Computed values

SrMgPd4Sn2 in R-3m, (11-20) surface, 6.8 Å film by HSE06 -> work function 3.84 eV
(100) BaAg₂Sn₂ surface in I4/mmm, 7.2 Å thin film by r²SCAN -> work function 3.72 eV